When the (100) facet of NaMnP in P4/nmm (thickness t = 5.6 Å) is calculated with PBE (remark: doubtful: it includes the strain energy of another functional's geometry), the surface formation energy is 0.94 J m-2.

When the (010) surface of WVO4 in Cmmm (13.7 Å film) is calculated with PBE, the surface formation energy is 0.69 J m-2.

We ran PBE on the (001) surface of AuGa in Pnma (6.5 Å film) and found that its surface formation energy is 0.69 J m-2.

When the (001) facet of palladium diarsenide in Pa-3 (thickness t = 9.0 Å) is calculated with optB88-vdW (remark: doubtful: it includes the strain energy of another functional's geometry), the surface formation energy is 1.00 J m-2.